Relaxed structures from a DFT study of Au on Si's site next to interstitial F in Si (Fd-3m)

They can include metastable forms and reference structures, such as a clean host or a free molecule. Learned potentials proposed many of the starting structures, and made any amorphous part.

A periodic cell (AuFSi255, charge -1, net moment 1 μB), relaxed in DD-r2SCAN (8.5% exact exchange):
257
Lattice="-10.8755 10.8755 10.8755 10.8755 -10.8755 10.8755 10.8755 10.8755 -10.8755" pbc="T T T"
Si 9.516 9.548 -9.498
Si 8.158 10.926 -8.152
Si 10.871 8.189 -8.124
Si 9.516 6.815 -6.765
Si 6.832 9.536 -6.777
Si 13.73 7.989 -5.458
Si 8.157 8.16 -5.387
Si 5.449 10.883 -5.43
Au 10.187 11.319 -4.994
Si 9.511 4.075 -4.076
Si 6.782 6.785 -4.076
Si 12.242 6.775 -4.083
Si 4.085 9.518 -4.077
Si 6.815 12.236 -4.077
Si 9.443 9.407 -3.886
Si 10.874 2.72 -2.718
Si 8.153 5.435 -2.715
Si 13.6 5.428 -2.716
Si 10.887 8.094 -2.666
Si 5.435 8.156 -2.708
Si 8.101 10.848 -2.652
Si 2.721 10.875 -2.72
Si 5.441 13.588 -2.725
Si 9.519 1.359 -1.359
Si 20.387 1.361 -1.362
Si 6.796 4.076 -1.358
Si 12.233 4.074 -1.354
Si 4.073 6.797 -1.357
Si 1.359 9.519 -1.361
Si 12.23 9.511 -1.358
Si 4.076 12.234 -1.359
Si 1.356 14.963 -1.35
Si 6.797 14.95 -1.363
Si 4.08 17.662 -1.372
Si 9.523 6.754 -1.327
Si 6.74 9.523 -1.302
Si 9.486 12.234 -1.343
Si 10.879 0 0.001
Si 16.3 0.005 -0.007
Si 2.724 2.722 -0.009
Si 8.159 2.718 0.003
Si 13.592 2.717 0.001
Si 5.435 5.437 0.002
Si 10.872 5.409 0.03
Si 2.713 8.157 0.004
Si 8.152 8.152 -0.002
Si 5.395 10.875 0.042
Si 10.867 10.876 -0.004
Si 2.715 13.588 -0.006
Si 8.146 13.594 0.016
Si 0.003 16.327 0.014
Si 5.441 16.307 -0.005
Si 2.726 19.022 -0.02
Si 1.367 1.355 1.338
Si 17.658 1.361 1.348
Si 4.08 14.941 1.349
Si 9.519 -1.356 1.362
Si 14.962 -1.361 1.366
Si 6.8 1.362 1.361
Si 12.237 1.357 1.364
Si 4.076 4.079 1.363
Si 9.516 4.059 1.381
Si 14.949 4.08 1.359
Si 1.355 6.798 1.358
Si 6.798 6.795 1.361
Si 12.231 6.796 1.361
Si 4.051 9.515 1.386
Si 9.511 9.513 1.356
Si 1.354 12.234 1.359
Si 6.784 12.233 1.37
Si -1.363 14.964 1.366
Si 1.365 17.692 1.379
Si 2.854 -0.02 2.552
Si 10.877 -2.704 2.734
Si 16.336 -2.701 2.737
Si 8.158 0.001 2.72
Si 13.6 0 2.723
Si 5.43 2.715 2.726
Si 10.876 2.706 2.732
Si 16.31 2.73 2.719
Si 0.012 2.772 2.656
Si 2.716 5.44 2.723
Si 8.152 5.433 2.724
Si 13.588 5.441 2.72
Si -0.006 8.156 2.72
Si 5.436 8.155 2.721
Si 10.87 8.157 2.718
Si 2.7 10.875 2.734
Si 8.155 10.872 2.719
Si -0.004 13.595 2.716
Si 5.434 13.59 2.727
Si -2.712 16.331 2.732
Si 2.726 16.293 2.709
Si 1.726 -1.563 3.875
Si -1.432 1.552 3.97
Si 4.183 17.562 4.046
Si 9.519 -4.076 4.082
Si 14.962 -4.072 4.077
Si 6.8 -1.365 4.073
Si 12.238 -1.349 4.089
Si 4.063 1.34 4.064
Si 9.513 1.356 4.088
Si 14.96 1.36 4.08
Si 1.354 4.08 4.073
Si 6.792 4.077 4.083
Si 12.234 4.077 4.082
Si -1.364 6.794 4.076
Si 4.08 6.797 4.079
Si 9.513 6.795 4.079
Si 1.351 9.513 4.085
Si 6.796 9.514 4.079
Si 12.227 9.522 4.075
Si -1.364 12.236 4.074
Si 4.073 12.231 4.084
Si 1.359 14.948 4.077
Si -4.079 14.963 4.079
F 1.431 -0.436 5.003
Si 10.879 -5.437 5.438
Si 16.3 -5.445 5.444
Si 8.158 -2.718 5.439
Si 13.6 -2.716 5.439
Si 5.429 -0.012 5.427
Si 10.876 0.008 5.447
Si 2.67 2.683 5.438
Si 8.15 2.717 5.442
Si 13.597 2.718 5.438
Si -2.775 2.785 5.411
Si -0.008 5.434 5.439
Si 5.428 5.432 5.444
Si 10.871 5.435 5.439
Si -2.721 8.156 5.435
Si 2.718 8.154 5.439
Si 8.152 8.152 5.44
Si 13.576 8.172 5.438
Si -0.003 10.877 5.432
Si 5.436 10.872 5.44
Si 10.873 10.87 5.439
Si -2.721 13.597 5.433
Si 2.718 13.592 5.441
Si 0 16.304 5.438
Si 9.519 -6.797 6.797
Si 6.8 -4.077 6.8
Si 12.237 -4.074 6.795
Si 4.063 -1.374 6.778
Si 9.513 -1.35 6.795
Si 6.784 1.354 6.792
Si 12.236 1.367 6.805
Si -1.389 4.095 6.797
Si 4.056 4.056 6.778
Si 9.51 4.079 6.802
Si 14.952 4.078 6.797
Si -4.091 6.808 6.796
Si 1.359 6.791 6.794
Si 6.792 6.794 6.801
Si 12.23 6.796 6.797
Si -1.349 9.512 6.786
Si 4.078 9.513 6.8
Si 9.512 9.511 6.798
Si -4.076 12.236 6.791
Si 1.353 12.234 6.796
Si 6.8 12.228 6.798
Si 4.085 14.943 6.8
Si 1.285 1.441 6.879
Si 10.876 -2.706 8.144
Si 2.67 0.001 8.121
Si 5.42 2.712 8.15
Si -2.696 10.879 8.133
Si -5.436 13.596 8.15
Si 10.874 -8.156 8.158
Si 8.159 -5.435 8.156
Si 13.592 -5.437 8.155
Si 5.43 -2.712 8.154
Si 8.15 0.004 8.155
Si 10.873 2.726 8.164
Si -0.044 2.781 8.219
Si 2.713 5.427 8.154
Si 8.153 5.439 8.164
Si 13.591 5.432 8.151
Si -2.73 5.454 8.157
Si -5.441 8.165 8.152
Si 0.006 8.155 8.154
Si 5.438 8.156 8.163
Si 10.872 8.153 8.158
Si 2.713 10.875 8.152
Si 8.155 10.87 8.159
Si 5.44 13.587 8.158
Si 6.796 -6.796 9.514
Si 12.233 -6.792 9.512
Si 4.076 -4.075 9.517
Si 9.516 -4.057 9.497
Si 6.792 -1.355 9.515
Si 4.056 1.34 9.494
Si 9.51 1.364 9.517
Si 6.785 4.074 9.512
Si -1.356 6.801 9.515
Si 4.075 6.791 9.514
Si 9.512 6.803 9.527
Si -4.04 9.514 9.479
Si 1.362 9.514 9.518
Si 6.796 9.517 9.525
Si -6.79 12.237 9.506
Si 4.069 12.232 9.51
Si 1.347 4.114 9.552
Si 10.872 -5.408 10.847
Si -5.375 10.884 10.815
Si 8.153 -8.154 10.873
Si 5.435 -5.436 10.875
Si 2.716 -2.715 10.878
Si 8.152 -2.714 10.871
Si 5.428 0.006 10.87
Si 10.871 0.001 10.873
Si 2.714 2.715 10.865
Si 8.153 2.726 10.877
Si 5.438 5.441 10.879
Si -0.002 5.466 10.904
Si -2.705 8.16 10.868
Si 2.724 8.156 10.881
Si 8.164 8.169 10.894
Si -6.693 9.484 12.125
Si 9.523 -6.765 12.192
Si 6.798 -4.077 12.233
Si 4.08 -1.359 12.235
Si 9.513 -1.359 12.233
Si 1.359 1.356 12.229
Si 6.792 1.363 12.232
Si -1.356 4.077 12.239
Si 4.075 4.075 12.229
Si -4.054 6.782 12.221
Si 6.799 6.805 12.243
Si 1.36 6.816 12.254
Si 8.152 -5.44 13.59
Si 5.436 -2.717 13.593
Si 2.718 0.001 13.592
Si 8.152 0.002 13.59
Si 0.007 2.716 13.593
Si 5.438 2.725 13.594
Si -2.705 5.43 13.598
Si 2.724 5.443 13.595
Si -5.405 8.136 13.575
Si -1.348 1.348 14.95
Si 6.74 -6.74 14.961
Si 4.051 -4.052 14.953
Si 6.796 -1.359 14.952
Si 4.078 1.362 14.951
Si -4.04 4.041 14.952
Si 1.362 4.08 14.952
Si 5.395 -5.396 16.313
Si 5.436 0.001 16.31
Si -2.696 2.695 16.317
Si 2.713 2.713 16.313
Si -5.374 5.377 16.322
Si 4.073 -1.354 17.669
Si 1.353 1.357 17.672
Si 4.069 4.072 17.67
Si 2.718 0.003 19.03
Si 1.359 -1.361 20.386
Si 0 0 21.742
